Simulation summary

Crystal  Space group  Case  Theory  Result
C<sub>7</sub>H<sub>13</sub>CoN<sub>12</sub>  P-1  -  HSE06  calculated energy gap 3.60 eV
stephanite (Ag<sub>5</sub>SbS<sub>4</sub>)  -  antimony-121 Mössbauer spectra  r2SCAN  Sb Mössbauer shift δ (w.r.t. InSb) -3.64 mm/s; quadrupole coupling eQV_zz at the Sb site 11.24 mm/s; EFG tensor eigenvalue V<sub>zz</sub> for Sb -25.6 ×10²¹ V/m²; asymmetry parameter of the electric field gradient at Sb 0.11